DFT results

| Compound | Space group | Case | Functional | Result | observed |
|---|---|---|---|---|---|
| monoclinic Sr2SiO4 | - | - | r²SCAN, quasi-harmonic to first order | mean linear thermal expansion coefficient at room temperature from r2SCAN 10.9 ppm/K; average Grüneisen parameter at room temperature (r2SCAN) 1.31; constant-volume thermal pressure coefficient at room temperature from the r2SCAN functional 2.90 MPa/K; αa (300 K, r2SCAN) 5.0 ppm/K; linear thermal expansion coefficient along the b axis at room temperature (r2SCAN) 10.2 ppm/K; axial thermal expansivity (1/c)(dc/dT) at room temperature from the r2SCAN meta-GGA 16.0 ppm/K | - |
| PrNdW2N6 | Pc | (100) face | r2SCAN | surface energy per unit area 1.57 J/m² | - |
| CsNaSn2Sb2 | Pm | - | HSE06 | theoretical smallest direct band-gap energy Eg,dir 1.24 eV | - |
| inverse spinel Mg2SnO4 | Imma | start: r²SCAN, carriers: electrons | G0W0 from r²SCAN | smallest principal electron effective mass (G₀W₀) 0.31 m_e; me* (G0W0, heaviest direction) 0.36 m_e; assured m*_DOS,e (G₀W₀) 0.33 m_e; G₀W₀ conduction-band complexity factor 1; assured Nv*K* for electrons from one-shot GW 1 | - |
| NaPb2IO6 | Pa-3 | - | r2SCAN | theoretical smallest direct band-gap energy Eg,dir 3.20 eV | - |
| MgAl2Si3O10 | P-1 | - | r2SCAN | enthalpy of formation -3.04 eV per atom | - |
| La2Sc2O5 | Imma | - | Boltzmann transport at a constant relaxation time (r²SCAN's bands fitted to HSE06's, with spin-orbit coupling) | Fermi surface complexity factor at room temperature for a hole concentration of 10²⁰ cm⁻³ 3.2 | - |
| TaNb6Al | Pm-3 | (211) surface | r2SCAN | surface energy per unit area 2.45 J/m² | - |
| CuBe3GaO5 | R3m | - | HSEsol | enthalpy of formation -2.32 eV per atom | - |
| Ni2(PO4)F | Cc | - | r2SCAN | maximum local magnetic moment 1.69 μB; saturation magnetization 0.00 T; energy of the lowest non-ferromagnetic order relative to the ferromagnetic state -11 meV per magnetic atom | - |
| Mg14Ti7O12N9 | P3m1 | - | r2SCAN | enthalpy of formation -2.46 eV per atom | - |
| LiInGaAsS2 | Imm2 | - | HSE06 with spin-orbit coupling where it matters, at 300 K | density of states effective mass of holes calculated with the HSE06 hybrid functional 2.02 m_e | - |
| niccolite (NiAs) | - | - | r2SCAN | theoretical energy gap 0.00 eV | band gap 0 eV (niccolite, metallic, no gap) |
| LiInSeS | P3m1 | - | r2SCAN | volume 22.1 A^3/atom | - |
| Zr5Mo | C2/m | - | r2SCAN | bulk modulus B0 103 GPa | - |
| CuZnSe2 | R3m | - | r2SCAN | volume 21.4 A^3/atom | - |
| PdCuGe | P-62m | - | r2SCAN | median-to-maximum ratio of the plasma frequencies along the three principal axes 1; planar-surface αs 36 %; daylight transmittance at a film thickness of 10 nm 38 %; quasi-static Q_LSPR (−ε1/ε2) at 633 nm 0.54; reflectance at 633 nm 60 %; reflectance difference between polarizations at 633 nm 1 points | - |
| Li2AlB2 | R-3m | spin-orbit: if heavy | r2SCAN | logarithmic average phonon frequency ω_log in r2SCAN, including any spin-orbit correction 28.0 meV; intrinsic London penetration depth from r²SCAN, with any correction for spin-orbit coupling 35 nm; intrinsic coherence length ξ0 (r²SCAN, SOC-corrected where applicable) 81 nm; relative width of the superconducting gap distribution on the Fermi surface in r2SCAN, with any spin-orbit coupling correction 211 %; λ × mean-squared phonon energy from r2SCAN (SOC correction included, if any) 1756 meV² | - |
| CsB3Se5 | P2_1/c | - | r2SCAN | ρ_calc 4.41 g/cc; formation energy ΔEcp relative to the most competing phases 27 meV/atom; cohesive energy 4.02 eV per atom | - |
| CuNbN2 | R-3m | (01-12) face | r2SCAN | surface energy per unit area 0.66 J/m² | - |
| Co3NiB4 | Pm | - | r2SCAN | volume 7.7 A^3/atom | - |
| Sc3HfN4 | Cmmm | - | r2SCAN | shear modulus 181 GPa; Young's modulus 430 GPa | - |
| LiNi2Be | Fm-3m | - | PBEsol | enthalpy of formation -0.16 eV per atom | - |
| HgAl2SiAs4 | I-42m | - | DD-RSH-CAM with spin-orbit coupling | theoretical energy gap 1.90 eV | - |